| formula | system | theory | remark | result |
|---|---|---|---|---|
| (0001) surface of β-Si3N4 with 6.0 NH2 nm⁻² and 6.0 NH nm⁻² | etch step (*N)2(*NH)Si(NH2) + FNO(g) → (*N)2(*NH)SiF + NH2(NO)(g) (FNO replacing NH2), 1.50 nm² cell | transition-state theory on RPBE//r2SCAN+rVV10 | r2SCAN+rVV10 missed its lab check on barriers; a lower path may exist | log10(rate/s⁻¹) per free site, from the gas at 1 Torr and 25 °C -19.8; log10(rate/s⁻¹) per free site, from the gas at 1 Torr and 250 °C -11.1; log10(rate/s⁻¹) per free site, from the gas at 1 Torr and 600 °C -6.4 |
| isolated slab with 4 metal-atom layers built from bulk antipolar Pbca HfO2 in the (010) orientation | indexed on a 10.0 × 5.2 × 5.0 Å cell, bare | r2SCAN+rVV10 | not checked against measurements | energy of the parent bulk crystal relative to the bulk monoclinic (P21/c) phase 24.0 meV per cation |